Computed values

formula	symmetry	case	method	remark	isotropic ²⁹Si hyperfine coupling a [MHz]	axial ²⁹Si hyperfine coupling b (A∥ = a + 2b) [MHz]
ZrSiO4	I41/amd	interstitial H, charge 0, spin 1/2, about C1 symmetry, nucleus: Si with 4 O at 1.60 to 1.69 Å, 3.87 Å from the atom with the most spin	PBEsol on HSE06 geometries	this charge is never the stable one; the isotropic part lacks core polarization	-7.04	-0.23
β-N4Si3	-	Si_{N}-Ti_{Si} complex, charge +2, spin 3/2, on the N site with 3 Si at a mean 1.74 Å, about Cs symmetry, nucleus: Si with 4 N at 1.73 to 1.74 Å, 4.85 Å from the atom with the most spin, mean of 2 alike	PBEsol on HSE06 geometries	the ground state is unsure; the isotropic part lacks core polarization	-6.04	-0.50
HfO4Si	I41/amd	B_{Si}-Ti_{Hf} complex, charge 0, spin 1/2, about Cs symmetry, nucleus: Si with 4 O at 1.61 to 1.63 Å, 3.87 Å from the atom with the most spin	DD-PBE0 on HSE06 geometries	a lower, rearranged state exists; the isotropic part lacks core polarization	1.44	-0.24
diamond cubic Si	-	Au_{Si}-Li_{i} complex, charge 0, spin 1, about C3v symmetry, nucleus: Si with 3 Si at 2.33 Å and 1 Au at 2.36 Å, 2.36 Å from the atom with the most spin	PBEsol on HSE06 geometries	the ground state is unsure; rough, as it's sensitive to the k-mesh; the isotropic part lacks core polarization	8.89	0.69
hexagonal La2O3	P-3m1	Si on La's site next to interstitial O, charge +2, spin 1/2, about Cs symmetry, nucleus: Si with 4 O at 1.65 to 1.68 Å, part of the defect, 2.96 Å from the atom with the most spin	r²SCAN on HSE06 geometries	the isotropic part lacks core polarization	1.60	-0.39
4H-CSi	-	vanadium dopant on a silicon site, 4H polytype, charge 0, spin 1/2, on the quasi-cubic site of Si, about Cs symmetry, nucleus: Si with 4 C at 1.87 to 1.89 Å, 3.09 Å from the atom with the most spin, mean of 2 alike, the lower in isotropic coupling's size of 2 such	HSE06	the isotropic part lacks core polarization	-1.85	-0.42
alpha-quartz SiO2	P3221	B on Si's site next to Hf on Si's site, charge 0, spin 1/2, about C1 symmetry, nucleus: Si with 4 O at 1.60 to 1.62 Å, 3.35 Å from the atom with the most spin	r²SCAN on HSE06 geometries	the isotropic part lacks core polarization	0.89	-0.30
sinoite (N2OSi2)	-	Al_{Si}-Al_{Si} complex, charge 0, spin 1, about C1 symmetry, nucleus: Si with 1 O at 1.61 Å and 3 N at 1.71 to 1.73 Å, 1.73 Å from the atom with the most spin	PBEsol on HSE06 geometries	the isotropic part lacks core polarization	10.4	-0.29
zinc-blende Si0.5Ge0.5	-	P_{Ge}-O_{i} complex, an ordered alloy, charge 0, spin 1/2, about Cs symmetry, nucleus: Si with 4 Ge at 2.40 to 2.41 Å, 5.98 Å from the atom with the most spin, mean of 2 alike	HSE06	this charge is never the stable one; probably depends on the cell's size; sensitive to the k-mesh; the isotropic part lacks core polarization	-29.1	-1.17